{"compound": "LuInP₂O₈", "space_group": "I-4m2", "method": "vdW-DF", "E_mix (ref. LuPO₄ and InPO₄, both I41/amd) [meV per atom]": -1.254}